First-principles data

[r2SCAN+D3(BJ)] C6H2Ga2Cl2O4 (P-1), +1.6% uniaxial strain along [100]: energy difference ΔE with respect to the unstrained lattice = 0.011 meV per atom, σ (uniaxial, tension positive) = 0.029 GPa
[MACE-MPA-0 (machine-learned potential)] MnFe3Ni8 (Fmmm), +3% shear strain between [001] and [010]: energy difference ΔE with respect to the unstrained lattice = 4.222 meV per atom, shear stress component = 3.998 GPa
[r2SCAN] KLaSn2O6 (I-42m), +2% biaxial strain in the (001) plane, other dimensions held: energy difference ΔE with respect to the unstrained lattice = 10.85 meV per atom, mean biaxial stress (tension positive) = 6.660 GPa
[r2SCAN] HgB2GeO6 (R-3), -2.25% biaxial strain in the (11-20) plane, other dimensions held: energy difference ΔE with respect to the unstrained lattice = 13.25 meV per atom, mean biaxial stress (tension positive) = -9.248 GPa
[r2SCAN] BaTiO3 (Amm2), +3.6% shear strain between [001] and [010]: energy difference ΔE with respect to the unstrained lattice = 1.028 meV per atom, shear stress component = 0.528 GPa
[PBEsol] CdHg3Zn3Te7 (R3m), +2.4% biaxial strain in the (0001) plane: energy difference ΔE with respect to the unstrained lattice = 8.470 meV per atom, mean biaxial stress (tension positive) = 1.792 GPa
[r2SCAN] K2SnAs2 (Ibam), +0.8% uniaxial strain along [010]: energy difference ΔE with respect to the unstrained lattice = 0.157 meV per atom, σ (uniaxial, tension positive) = 0.207 GPa
[LDA] fluorite-type AuIn2, +3% biaxial strain in the (110) plane, other dimensions held (remark: doubtful): energy difference ΔE with respect to the unstrained lattice = 19.23 meV per atom
[SevenNet-l3i5 (machine-learned potential)] Gd2CN2O2 (P-3m1), +1.6% biaxial strain in the (0001) plane: energy difference ΔE with respect to the unstrained lattice = 4.081 meV per atom, mean biaxial stress (tension positive) = 2.683 GPa
[PBEsol] HfZrTi2Se8, atomically thin sheet, +1% uniaxial strain in its plane, at right angles to a shortest lattice vector, other dimensions held: energy difference ΔE with respect to the unstrained lattice = 0.622 meV per atom, in-plane uniaxial stress (+ tensile, − compressive) = 0.718 N/m
[PBEsol] Li2CdSiTe4 (I-42m), -2.25% uniaxial strain along [001]: energy difference ΔE with respect to the unstrained lattice = 0.967 meV per atom, σ (uniaxial, tension positive) = -0.450 GPa
[PBEsol] NaAuC2 (P4/mmm), +2% biaxial strain in the (001) plane, other dimensions held: energy difference ΔE with respect to the unstrained lattice = 1.948 meV per atom, mean biaxial stress (tension positive) = 0.959 GPa
[PBEsol] Rh2RuAl4 (R3m), +2% biaxial strain in the (0001) plane, other dimensions held: energy difference ΔE with respect to the unstrained lattice = 11.97 meV per atom, mean biaxial stress (tension positive) = 6.393 GPa
[GAM] HgAl2Po4 (I-4), +2% biaxial strain in the (001) plane: energy difference ΔE with respect to the unstrained lattice = 2.205 meV per atom, mean biaxial stress (tension positive) = 0.461 GPa
[LDA] MgZrF6 (P4/mmm), +0.8% biaxial strain in the (001) plane: energy difference ΔE with respect to the unstrained lattice = 1.819 meV per atom, mean biaxial stress (tension positive) = 2.187 GPa
[PBEsol] ordered Sn0.5Ge0.5Se (C2/m), -1% uniaxial strain along [0001]: energy difference ΔE with respect to the unstrained lattice = 0.449 meV per atom, σ (uniaxial, tension positive) = -0.599 GPa